Relaxed structures from a DFT study of these cases:
- an O vacancy with added 2 H near the interface of Al2O3 on GaN(0001)
- an O vacancy near the interface of Al2O3 on GaN(0001)

They can include metastable forms and reference structures, such as a clean host or a free molecule. Learned potentials proposed many of the starting structures, and made any amorphous part.

A periodic cell (Al52Ga75H6N75O78, charge +3, net moment 1 μB), relaxed in r2SCAN:
286
Lattice="11.4785 0 0 -0.4415 11.47 0 -0.3313 -0.3754 23.6772" pbc="T T T"
N 2.536 4.005 0.037
N 0.803 10.098 0.039
N 8.758 2.472 0.127
N 7.887 5.51 0.053
N 6.548 0.185 0.235
N 0.344 1.696 0.197
N 10.972 4.788 0.167
N 4.763 6.285 0.185
N 1.698 7.067 0.249
N 6.971 8.569 0.155
N 3.917 9.38 0.217
N 10.066 7.839 0.273
N 9.171 10.903 0.28
Ga 5.169 1.492 0.676
Ga 2.161 2.206 0.704
Ga 7.373 3.751 0.697
Ga 4.316 4.481 0.749
Ga 10.487 3.006 0.804
Ga 1.254 5.247 0.811
Ga 9.592 6.022 0.83
Ga 6.572 6.766 0.79
Ga 3.489 7.583 0.839
Ga 0.357 8.363 0.837
Ga 5.685 9.843 0.847
Ga 2.549 10.642 0.759
Ga 10.977 11.346 0.811
Ga 8.309 0.739 0.857
Ga 8.701 9.094 0.882
N 5.184 1.45 2.66
N 2.112 2.21 2.67
N 10.502 2.976 2.741
N 7.395 3.736 2.682
N 4.304 4.495 2.707
N 1.235 5.265 2.746
N 6.533 6.791 2.742
N 2.541 10.628 2.715
N 10.956 11.378 2.748
N 8.288 0.697 2.78
N 9.615 6.022 2.767
N 3.437 7.565 2.767
N 0.357 8.33 2.768
N 8.727 9.092 2.803
N 5.651 9.859 2.774
Ga 3.43 0.943 3.34
Ga 5.636 3.222 3.333
Ga 6.506 0.191 3.365
Ga 0.355 1.7 3.364
Ga 8.723 2.488 3.377
Ga 2.551 3.979 3.366
Ga 10.947 4.755 3.392
Ga 7.841 5.505 3.372
Ga 4.763 6.275 3.364
Ga 1.674 7.045 3.399
Ga 10.062 7.81 3.397
Ga 6.96 8.572 3.411
Ga 3.87 9.358 3.376
Ga 0.795 10.11 3.403
Ga 9.177 10.886 3.394
N 6.503 0.177 5.314
N 3.413 0.933 5.303
N 0.336 1.691 5.324
N 8.723 2.469 5.334
N 5.628 3.226 5.296
N 2.531 3.979 5.328
N 10.934 4.747 5.346
N 7.838 5.516 5.324
N 4.748 6.284 5.323
N 1.654 7.031 5.348
N 10.054 7.804 5.348
N 3.858 9.342 5.329
N 0.772 10.093 5.348
N 9.168 10.875 5.342
N 6.956 8.581 5.355
Ga 8.271 0.675 5.946
Ga 5.178 1.446 5.931
Ga 7.389 3.738 5.948
Ga 4.301 4.497 5.932
Ga 11.374 -0.092 5.968
Ga 2.093 2.198 5.965
Ga 10.491 2.964 5.968
Ga 1.213 5.253 5.989
Ga 9.601 6.02 5.964
Ga 6.516 6.791 5.955
Ga 3.417 7.555 5.957
Ga 0.338 8.305 5.988
Ga 8.733 9.085 5.967
Ga 5.623 9.865 5.951
Ga 2.537 10.618 5.951
N -0.106 -0.109 7.928
N 8.26 0.656 7.905
N 5.161 1.447 7.885
N 2.077 2.188 7.944
N 10.482 2.951 7.941
N 7.38 3.738 7.909
N 4.284 4.506 7.892
N 9.591 6.011 7.923
N 6.515 6.805 7.913
N 3.394 7.548 7.922
N 8.74 9.078 7.924
N 5.609 9.872 7.909
N 2.521 10.605 7.904
N 1.193 5.238 7.973
N 0.336 8.283 7.954
Ga 6.485 0.193 8.538
Ga 3.416 0.904 8.518
Ga 8.695 2.438 8.508
Ga 5.603 3.227 8.49
Ga 2.542 3.971 8.544
Ga 7.828 5.523 8.547
Ga 4.745 6.293 8.499
Ga 6.953 8.609 8.505
Ga 3.846 9.336 8.517
Ga 9.159 10.87 8.543
Ga 0.307 1.66 8.566
Ga 10.886 4.743 8.58
Ga 1.65 7.015 8.604
Ga 10.044 7.78 8.57
Ga 0.769 10.071 8.554
N 5.58 3.245 10.445
N 4.755 6.314 10.448
N 6.435 0.246 10.512
N 3.399 0.877 10.49
N 8.666 2.426 10.451
N 2.565 3.934 10.545
N 7.802 5.524 10.528
N 10.03 7.753 10.534
N 6.948 8.664 10.456
N 3.836 9.332 10.475
N 0.778 10.028 10.516
N 9.165 10.879 10.502
N 0.284 1.63 10.588
N 10.838 4.727 10.579
N 1.662 6.942 10.646
Ga 2.086 2.13 11.031
Ga 7.353 3.715 11.005
Ga 6.507 6.86 11.043
Ga 5.594 9.92 11.046
Ga 5.098 1.521 11.119
Ga 10.386 2.916 11.07
Ga 4.338 4.555 11.059
Ga 1.157 5.121 11.137
Ga 3.446 7.565 11.109
Ga 8.737 9.102 11.059
Ga 2.52 10.564 11.115
Ga 8.236 0.655 11.177
Ga -0.558 11.249 11.182
Ga 9.528 6.021 11.27
Ga 0.312 8.248 11.253
H 8.23 0.553 12.709
O 7.23 3.372 12.838
O 6.639 7.348 12.838
O 1.023 4.308 12.882
O 4.728 4.797 12.944
O 3.877 7.592 12.946
O 9.012 9.014 12.921
O 5.317 10.03 12.908
O 1.864 1.74 12.965
O 4.619 2.015 13.01
O 10.234 2.736 13.016
O 2.57 10.73 13.037
O -0.265 10.736 13.063
O 9.163 6.173 13.159
Al 0.419 2.616 13.629
Al 8.186 7.643 13.698
Al 5.431 8.391 13.723
Al 5.62 3.386 13.761
Al 1.601 0.062 13.918
Al 8.614 2.948 13.883
Al 4.102 6.131 13.922
Al 4.142 11.005 13.89
Al 10.338 9.423 14.084
Al 3.166 2.296 14.225
Al 1.259 4.87 14.487
H 1.169 8.876 14.539
H 3.379 8.92 14.709
O 0.243 1.103 14.821
O 8.528 1.386 14.752
O 6.931 8.732 14.833
Al 9.521 5.793 14.933
O 2.567 5.947 14.853
O 5.091 6.998 15.05
O 4.108 9.489 15.005
O 5.474 0.504 15.05
O 3.014 0.732 15.115
O 1.507 3.167 15.07
O 4.185 3.529 15.052
O 8.968 4.116 15.108
O 9.602 7.775 15.078
O 0.569 9.348 15.139
O 6.682 3.052 15.216
O -0.206 5.343 15.212
Al 10.033 0.696 15.345
O 9.398 10.429 15.257
Al 6.949 1.253 15.632
O 7.518 6.056 15.623
Al 7.891 9.766 15.936
Al 6.497 7.411 16.134
Al 7.482 4.34 16.249
Al 4.419 0.906 16.57
Al 0.683 2.119 16.58
Al 2.469 6.515 16.553
O 2.636 8.251 16.6
O 7.189 11.193 16.58
O 10.345 1.712 16.725
Al 4.336 3.946 16.785
Al 4.059 9.213 16.841
Al -0.185 5.312 17.042
O 9.65 6.004 16.971
Al 9.508 7.762 17.011
Al 0.882 8.762 16.957
O 0.781 6.822 17.066
O 7.884 8.404 17.075
O 6.095 1.528 17.235
O 3.759 2.395 17.413
O 0.403 3.697 17.44
O 5.929 4.564 17.361
O 5.321 8.085 17.374
O 10.661 9.017 17.427
O 3.203 5.22 17.462
O 3.985 10.822 17.49
O 8.552 3.935 17.733
O 1.432 1.119 17.769
Al 9.486 2.507 18.022
Al 7.102 0.454 18.116
O 1.541 9.715 18.4
O 8.507 1.232 18.741
Al 9.026 5.505 18.698
Al 1.545 -0.079 19.037
O 10.848 5.114 19.091
O 9.661 7.324 19.056
Al 5.101 7.7 19.113
Al 3.523 2.371 19.205
Al 5.953 4.693 19.2
Al 10.24 9.333 19.174
Al 0.394 3.536 19.337
O 3.751 8.846 19.334
O 5.897 10.864 19.282
O -0.614 11.039 19.323
O 10.617 2.284 19.385
O 2.228 3.633 19.431
Al 2.966 5.337 19.43
O 4.683 6.027 19.412
O 8.669 10.204 19.353
Al 4.1 10.689 19.42
O 3.348 0.595 19.538
O 1.719 6.651 19.51
Al 9.901 0.549 19.673
O 4.974 3.293 19.718
O 7.567 5.266 19.715
Al 1.963 8.453 19.699
Al -0.177 6.731 19.827
O 6.531 8.155 19.938
Al 7.116 9.76 19.894
O 0.134 8.517 20.087
O 1.597 -0.298 21.11
O 0.524 3.73 21.24
O 3.097 5.147 21.31
O 3.97 10.631 21.315
O 9.38 0.679 21.402
O 6.779 2.078 21.359
O 3.434 2.283 21.444
O 10.724 6.271 21.486
O 2.066 8.658 21.49
Al 5.327 2.972 21.631
O 8.993 3.88 21.564
O 5.847 4.811 21.562
Al 3.134 0.453 21.695
Al 7.63 5.167 21.706
O 8.017 6.953 21.732
O 4.836 7.675 21.712
O 10.028 9.278 21.704
O 7.25 9.811 21.654
Al 2.244 3.659 21.823
Al 0.492 9.62 21.783
Al 8.384 2.153 21.929
Al 6.646 8.112 21.908
Al 10.613 4.517 22.004
Al 4.51 5.923 22.018
Al 9.631 7.538 22.129
Al 3.675 9.024 22.062
Al 8.79 10.516 22.142
H 6.263 -0.223 22.892
H -0.024 1.292 22.853
H 1.384 6.72 22.906
N 3.098 0.528 23.642
N 5.273 2.88 23.646

A periodic cell (Al52Ga75H6N75O78, charge +2), relaxed in r2SCAN:
286
Lattice="11.4785 0 0 -0.4415 11.47 0 -0.3313 -0.3754 23.6772" pbc="T T T"
N 7.857 5.504 0.035
N 0.793 10.091 0.044
N 8.735 2.462 0.111
N 2.522 4.01 0.066
N 10.948 4.789 0.14
N 6.536 0.175 0.234
N 0.332 1.691 0.193
N 4.747 6.27 0.179
N 6.959 8.561 0.154
N 3.902 9.364 0.208
N 1.68 7.063 0.257
N 10.04 7.839 0.303
N 9.155 10.897 0.293
Ga 5.157 1.487 0.671
Ga 2.152 2.201 0.703
Ga 7.35 3.743 0.677
Ga 10.47 3.008 0.779
Ga 4.308 4.467 0.751
Ga 1.224 5.243 0.809
Ga 9.568 6.009 0.816
Ga 6.556 6.756 0.782
Ga 3.474 7.571 0.834
Ga 0.34 8.358 0.844
Ga 5.668 9.832 0.84
Ga 2.541 10.632 0.756
Ga 10.966 11.342 0.81
Ga 8.295 0.737 0.858
Ga 8.68 9.092 0.896
N 5.181 1.44 2.659
N 2.109 2.199 2.671
N 10.498 2.968 2.726
N 7.391 3.727 2.673
N 4.304 4.484 2.711
N 1.225 5.258 2.748
N 6.529 6.784 2.737
N 2.537 10.619 2.713
N 10.952 11.37 2.747
N 8.285 0.689 2.782
N 9.607 6.012 2.76
N 3.433 7.557 2.765
N 0.351 8.325 2.775
N 8.72 9.088 2.814
N 5.646 9.851 2.771
Ga 3.429 0.933 3.341
Ga 5.637 3.21 3.331
Ga 6.504 0.183 3.366
Ga 0.351 1.693 3.36
Ga 8.722 2.482 3.37
Ga 2.546 3.97 3.36
Ga 10.938 4.744 3.388
Ga 7.836 5.493 3.365
Ga 4.761 6.266 3.358
Ga 1.669 7.037 3.398
Ga 10.055 7.799 3.394
Ga 6.955 8.563 3.411
Ga 3.865 9.352 3.373
Ga 0.793 10.107 3.405
Ga 9.177 10.88 3.401
N 6.515 0.17 5.317
N 3.42 0.921 5.304
N 0.343 1.678 5.32
N 8.736 2.459 5.328
N 5.64 3.211 5.295
N 2.538 3.968 5.321
N 10.938 4.735 5.345
N 7.845 5.502 5.319
N 4.756 6.274 5.314
N 1.66 7.027 5.346
N 10.059 7.794 5.346
N 3.861 9.342 5.325
N 0.781 10.09 5.349
N 6.965 8.572 5.354
N 9.183 10.865 5.351
Ga 8.288 0.669 5.948
Ga 5.182 1.434 5.939
Ga 7.402 3.723 5.949
Ga 4.312 4.484 5.921
Ga 6.526 6.778 5.947
Ga 3.43 7.551 5.943
Ga 5.63 9.855 5.945
Ga 2.099 2.184 5.964
Ga 10.505 2.947 5.972
Ga 1.221 5.243 5.98
Ga 9.607 6.011 5.964
Ga 0.341 8.305 5.982
Ga 8.744 9.075 5.975
Ga 2.539 10.612 5.97
Ga 10.948 11.369 5.989
N 8.295 0.651 7.904
N 5.172 1.428 7.895
N 2.091 2.173 7.931
N 10.514 2.926 7.941
N 7.409 3.718 7.909
N 4.31 4.489 7.875
N 9.604 6.003 7.924
N 6.534 6.789 7.9
N 3.426 7.552 7.898
N 0.345 8.288 7.94
N 8.762 9.066 7.937
N 5.627 9.859 7.896
N 2.523 10.602 7.928
N -0.074 -0.123 7.954
N 1.213 5.232 7.958
Ga 6.519 0.175 8.518
Ga 8.733 2.429 8.53
Ga 5.63 3.211 8.49
Ga 2.566 3.949 8.521
Ga 7.839 5.507 8.547
Ga 4.761 6.279 8.479
Ga 6.966 8.594 8.496
Ga 3.862 9.342 8.521
Ga 3.416 0.905 8.559
Ga 0.344 1.643 8.612
Ga 10.899 4.723 8.561
Ga 1.675 7.031 8.554
Ga 10.075 7.767 8.588
Ga 0.783 10.048 8.614
Ga 9.19 10.862 8.558
N 5.621 3.223 10.44
N 4.773 6.295 10.42
N 6.963 8.643 10.44
N 6.508 0.218 10.468
N 3.401 0.896 10.532
N 8.732 2.427 10.478
N 2.596 3.93 10.494
N 10.867 4.715 10.547
N 7.806 5.511 10.526
N 1.709 6.985 10.537
N 3.852 9.355 10.473
N 9.209 10.864 10.518
N 0.338 1.6 10.632
N 10.077 7.736 10.565
N 0.789 9.969 10.602
Ga 7.388 3.695 11.035
Ga 4.36 4.531 11.037
Ga 1.221 5.176 10.961
Ga 6.505 6.848 11.044
Ga 8.751 9.082 11.024
Ga 5.62 9.917 11.047
Ga 5.169 1.469 11.073
Ga 10.466 2.901 11.121
Ga 3.481 7.57 11.059
Ga 8.282 0.647 11.173
Ga 2.114 2.175 11.182
Ga 9.535 5.997 11.248
Ga 2.524 10.579 11.171
Ga -0.521 11.231 11.259
Ga 0.368 8.158 11.354
H 8.305 0.591 12.711
O 1.112 4.934 12.802
O 6.54 7.378 12.832
O 7.289 3.328 12.863
O 4.754 4.702 12.91
O 3.883 7.563 12.893
O 8.917 8.994 12.89
O 5.277 10.103 12.883
O 4.931 1.654 12.969
O 1.845 2.359 13.056
O 10.384 2.969 13.083
O 9.055 6.162 13.127
O 2.529 10.85 13.073
O -0.301 10.668 13.152
Al 4.634 -0.094 13.73
Al 5.609 3.228 13.73
Al 8.084 7.633 13.664
Al 5.322 8.462 13.732
Al 0.494 3.541 13.757
Al 0.876 6.35 13.815
Al 8.712 2.911 13.876
Al 4.084 6.074 13.863
Al 10.21 9.373 14.044
Al 1.14 11.235 14.258
Al 2.784 2.425 14.581
H 1.176 8.842 14.551
H 3.293 9.044 14.642
O 2.464 6.153 14.691
O 8.645 1.363 14.782
O -0.247 5.297 14.83
Al 9.389 5.768 14.894
O 6.877 8.701 14.85
O 4.136 3.513 14.982
O 9.625 7.754 15.033
O 4.11 9.454 14.959
O 5.589 0.402 15.122
O 3.105 0.756 15.14
O 8.958 4.069 15.138
O 5.045 6.895 15.071
O 6.649 2.988 15.227
O 0.871 9.518 15.198
O 0.439 0.701 15.288
O 1.313 3.125 15.331
O 9.348 10.348 15.263
Al 10.135 0.595 15.435
O 7.54 6.021 15.586
Al 7.041 1.215 15.66
Al 7.862 9.706 15.976
Al 6.471 7.347 16.115
Al 7.458 4.283 16.244
Al 2.522 6.499 16.424
Al 4.522 0.867 16.543
Al -0.091 5.226 16.643
O 7.252 11.162 16.648
Al 0.633 2.061 16.702
Al 4.354 3.949 16.717
O 10.323 1.635 16.825
O 0.793 6.764 16.79
O 2.696 8.211 16.765
Al 4.107 9.219 16.767
O 9.763 5.918 16.891
Al 9.571 7.684 17.011
Al 0.971 8.785 16.971
O 7.926 8.305 17.051
O 6.148 1.516 17.261
O 3.785 2.372 17.285
O 5.923 4.568 17.331
O 3.198 5.194 17.36
O 5.358 8.107 17.361
O 10.727 8.969 17.384
O 0.164 3.721 17.501
O 4.002 10.8 17.499
O 8.513 3.914 17.731
O 1.515 1.402 18.121
Al 9.492 2.526 18.069
Al 7.121 0.44 18.161
O 1.541 9.771 18.434
Al 9.045 5.432 18.69
O 8.494 1.247 18.798
Al 3.307 2.333 19.005
O 9.675 7.275 18.961
Al 5.083 7.697 19.087
Al 10.269 9.351 19.103
Al 1.554 -0.048 19.166
Al 5.892 4.661 19.189
O 8.681 10.166 19.334
O 5.909 10.831 19.303
O -0.622 11.059 19.269
Al 0.322 3.553 19.381
O 2.154 3.698 19.371
O 10.691 5.028 19.396
Al 2.926 5.34 19.386
O 4.637 6.027 19.363
O 1.652 6.656 19.418
O 3.746 8.832 19.396
Al 4.108 10.671 19.431
O 10.581 2.268 19.461
O 3.389 0.593 19.588
O 4.822 3.283 19.648
Al 9.892 0.553 19.689
O 7.529 5.242 19.69
Al 1.945 8.448 19.688
Al -0.227 6.704 19.839
O 6.513 8.122 19.937
Al 7.13 9.714 19.886
O 0.099 8.519 20.07
O 1.582 -0.302 21.113
O 6.737 2.097 21.321
O 0.526 3.691 21.292
O 3.048 5.168 21.296
O 3.963 10.619 21.341
O 9.348 0.657 21.413
O 3.392 2.294 21.515
O 5.799 4.791 21.511
O 2.035 8.638 21.485
Al 5.246 2.95 21.559
O 8.959 3.875 21.571
O 10.758 6.334 21.557
O 7.256 9.777 21.647
Al 3.143 0.463 21.693
Al 7.597 5.149 21.661
O 8.016 6.937 21.723
O 4.826 7.652 21.724
O 10.027 9.28 21.739
Al 0.469 9.599 21.788
Al 8.344 2.15 21.907
Al 2.23 3.666 21.855
Al 6.633 8.088 21.903
Al 10.594 4.537 21.954
Al 4.478 5.907 22.009
Al 3.657 9.002 22.047
Al 9.615 7.547 22.164
Al 8.775 10.503 22.157
H -0.028 1.292 22.85
H 6.246 -0.235 22.891
H 1.351 6.715 22.914
N 3.084 0.516 23.648
N 5.256 2.869 23.634

A periodic cell (Al52Ga75H6N75O78, charge +2), relaxed in r2SCAN:
286
Lattice="11.4785 0 0 -0.4415 11.47 0 -0.3313 -0.3754 23.6772" pbc="T T T"
N 2.538 4 0.042
N 0.804 10.09 0.027
N 8.76 2.462 0.123
N 7.886 5.499 0.058
N 6.548 0.178 0.236
N 0.344 1.69 0.196
N 10.973 4.775 0.178
N 4.764 6.279 0.186
N 6.972 8.563 0.159
N 3.922 9.376 0.219
N 1.701 7.061 0.251
N 10.065 7.833 0.257
N 9.173 10.895 0.275
Ga 5.167 1.485 0.677
Ga 2.162 2.2 0.704
Ga 7.374 3.741 0.698
Ga 10.486 2.997 0.809
Ga 4.317 4.476 0.752
Ga 1.255 5.242 0.817
Ga 9.594 6.019 0.826
Ga 6.573 6.758 0.793
Ga 3.489 7.58 0.84
Ga 0.352 8.357 0.828
Ga 2.548 10.635 0.753
Ga 10.979 11.337 0.805
Ga 8.311 0.731 0.855
Ga 8.705 9.084 0.877
Ga 5.688 9.837 0.852
N 5.179 1.447 2.659
N 2.109 2.207 2.67
N 10.499 2.971 2.744
N 7.392 3.732 2.683
N 4.301 4.493 2.709
N 1.233 5.263 2.749
N 6.529 6.788 2.743
N 2.537 10.625 2.71
N 10.954 11.374 2.742
N 8.285 0.693 2.777
N 9.613 6.02 2.764
N 3.434 7.563 2.766
N 0.353 8.328 2.761
N 8.725 9.089 2.799
N 5.648 9.856 2.777
Ga 3.426 0.939 3.343
Ga 5.631 3.22 3.335
Ga 6.502 0.189 3.366
Ga 0.353 1.695 3.367
Ga 8.719 2.484 3.379
Ga 2.547 3.977 3.372
Ga 10.944 4.753 3.395
Ga 7.839 5.502 3.373
Ga 4.757 6.274 3.37
Ga 1.669 7.045 3.402
Ga 10.06 7.808 3.399
Ga 6.959 8.569 3.412
Ga 3.865 9.356 3.379
Ga 0.791 10.107 3.403
Ga 9.175 10.882 3.394
N 6.496 0.179 5.312
N 3.405 0.932 5.303
N 0.331 1.691 5.323
N 8.716 2.47 5.331
N 5.62 3.227 5.296
N 2.522 3.983 5.33
N 10.929 4.75 5.346
N 7.831 5.517 5.323
N 4.737 6.286 5.325
N 1.646 7.034 5.346
N 10.049 7.805 5.345
N 3.848 9.343 5.329
N 0.766 10.093 5.344
N 9.164 10.876 5.339
N 6.949 8.583 5.353
Ga 8.265 0.675 5.946
Ga 5.169 1.447 5.935
Ga 7.382 3.738 5.949
Ga 4.292 4.499 5.938
Ga 11.371 -0.094 5.976
Ga 2.087 2.2 5.97
Ga 10.486 2.966 5.969
Ga 1.207 5.261 6.002
Ga 9.596 6.024 5.971
Ga 6.507 6.792 5.955
Ga 3.402 7.557 5.971
Ga 0.331 8.308 6
Ga 8.729 9.085 5.972
Ga 5.613 9.866 5.952
Ga 2.525 10.617 5.963
N -0.11 -0.106 7.93
N 8.249 0.663 7.899
N 5.149 1.451 7.886
N 2.07 2.196 7.943
N 10.474 2.956 7.935
N 7.369 3.74 7.904
N 4.273 4.51 7.895
N 9.582 6.018 7.922
N 6.499 6.808 7.907
N 3.372 7.553 7.93
N 0.326 8.29 7.95
N 8.732 9.082 7.921
N 5.594 9.877 7.905
N 2.505 10.608 7.91
N 1.185 5.252 7.98
Ga 6.474 0.196 8.537
Ga 3.402 0.906 8.527
Ga 8.689 2.443 8.509
Ga 5.593 3.231 8.495
Ga 7.818 5.529 8.54
Ga 4.725 6.301 8.504
Ga 6.943 8.614 8.497
Ga 3.829 9.34 8.527
Ga 9.152 10.877 8.539
Ga 0.301 1.666 8.568
Ga 2.528 3.981 8.555
Ga 10.878 4.749 8.581
Ga 10.047 7.789 8.601
Ga 0.754 10.062 8.599
Ga 1.62 7.035 8.662
N 8.66 2.436 10.45
N 5.572 3.249 10.448
N 4.733 6.323 10.449
N 6.926 8.67 10.44
N 6.425 0.251 10.506
N 3.391 0.885 10.495
N 7.781 5.527 10.512
N 10.021 7.767 10.536
N 3.817 9.339 10.481
N 0.757 10.028 10.54
N 9.153 10.896 10.49
N 0.279 1.654 10.576
N 2.553 3.944 10.553
N 10.828 4.733 10.573
N 1.625 6.968 10.677
Ga 2.078 2.139 11.041
Ga 7.347 3.723 11.005
Ga 6.489 6.867 11.025
Ga 8.728 9.106 11.023
Ga 5.578 9.924 11.037
Ga 5.089 1.524 11.119
Ga 10.383 2.927 11.072
Ga 4.326 4.562 11.059
Ga 1.145 5.151 11.145
Ga 3.407 7.57 11.116
Ga 2.487 10.566 11.122
Ga 8.228 0.66 11.17
Ga 9.517 6.043 11.228
Ga -0.558 11.271 11.164
Ga 0.264 8.258 11.585
H 8.201 0.578 12.702
O 7.238 3.373 12.841
O 6.614 7.343 12.823
O 1.003 4.321 12.885
O 4.729 4.791 12.945
O 3.875 7.591 12.949
O 8.928 9.066 12.89
O 5.314 10.035 12.9
O 1.874 1.758 12.98
O 4.631 2.007 13.02
O 10.244 2.73 13.021
O 2.57 10.752 13.046
O 9.113 6.155 13.113
O -0.306 10.891 13.05
Al 0.43 2.625 13.641
Al 8.174 7.656 13.64
Al 5.416 8.393 13.711
Al 5.633 3.383 13.765
Al 8.623 2.932 13.883
Al 4.105 6.128 13.919
Al 10.416 9.401 13.889
Al 4.149 11.021 13.878
Al 1.603 0.056 13.952
Al 3.167 2.311 14.234
Al 1.241 4.894 14.486
H 1.158 8.914 14.523
O 8.555 1.369 14.748
H 3.358 8.943 14.694
O 6.921 8.73 14.812
O 0.278 1.124 14.88
Al 9.513 5.777 14.854
O 2.574 5.941 14.852
O 5.502 0.49 15.047
O 9.605 7.726 14.993
O 4.103 9.491 14.991
O 3.039 0.751 15.132
O 1.519 3.196 15.076
O 4.21 3.529 15.057
O 8.98 4.111 15.104
O 5.096 6.99 15.053
O 6.708 3.045 15.219
O -0.232 5.35 15.218
O 0.649 9.464 15.15
O 9.442 10.378 15.193
Al 10.059 0.652 15.339
Al 6.974 1.248 15.627
O 7.536 6.048 15.638
Al 7.907 9.783 15.867
Al 6.515 7.414 16.116
Al 7.509 4.337 16.266
Al 4.438 0.901 16.557
Al 0.668 2.106 16.593
Al 2.49 6.505 16.55
O 2.666 8.238 16.623
O 7.229 11.194 16.566
O 10.332 1.664 16.745
Al 4.356 3.94 16.787
Al 9.528 7.802 16.81
Al 4.084 9.211 16.822
O 0.808 6.809 17.047
O 7.922 8.427 17.024
Al 0.911 8.773 16.95
Al -0.2 5.327 17.052
O 9.661 6.077 17.051
O 6.114 1.513 17.23
O 3.777 2.387 17.408
O 0.363 3.691 17.437
O 5.948 4.549 17.37
O 5.353 8.093 17.369
O 10.679 8.942 17.447
O 3.224 5.211 17.464
O 3.999 10.816 17.483
O 8.591 3.96 17.741
O 1.429 1.15 17.822
Al 9.496 2.51 18.03
Al 7.124 0.437 18.106
O 1.558 9.719 18.4
Al 9.047 5.574 18.746
O 8.507 1.236 18.752
Al 1.53 -0.091 19.053
O 10.875 5.12 19.12
Al 5.114 7.695 19.102
Al 3.516 2.363 19.189
Al 5.962 4.684 19.203
Al 10.21 9.25 19.198
Al 0.394 3.526 19.337
O 9.666 7.323 19.278
O 3.771 8.843 19.337
O 8.659 10.19 19.345
O 5.905 10.857 19.274
O -0.624 10.987 19.316
O 10.623 2.267 19.395
O 2.229 3.632 19.422
Al 2.978 5.33 19.427
O 4.696 6.023 19.413
Al 4.108 10.686 19.41
O 3.364 0.592 19.546
O 1.741 6.651 19.515
Al 9.904 0.522 19.658
O 4.967 3.29 19.718
O 7.572 5.257 19.729
Al 1.985 8.454 19.697
Al -0.144 6.723 19.883
O 6.539 8.141 19.938
Al 7.113 9.75 19.897
O 0.174 8.521 20.111
O 1.601 -0.3 21.099
O 0.533 3.704 21.249
O 3.102 5.138 21.311
O 3.985 10.63 21.315
O 9.381 0.665 21.395
O 6.782 2.081 21.361
O 3.438 2.28 21.453
O 10.781 6.251 21.546
O 2.092 8.659 21.493
Al 5.323 2.966 21.63
O 9.004 3.871 21.572
O 5.845 4.801 21.568
Al 3.143 0.448 21.683
Al 7.63 5.151 21.71
O 8.014 6.933 21.748
O 4.846 7.667 21.719
O 10.026 9.27 21.692
O 7.247 9.8 21.657
Al 2.249 3.651 21.828
Al 0.501 9.607 21.765
Al 8.391 2.142 21.923
Al 6.652 8.099 21.911
Al 10.628 4.498 22.018
Al 4.513 5.918 22.019
Al 9.637 7.521 22.1
Al 3.694 9.024 22.065
Al 8.792 10.505 22.137
H 6.261 -0.232 22.893
H -0.024 1.289 22.852
H 1.381 6.709 22.909
N 3.097 0.521 23.637
N 5.273 2.873 23.648
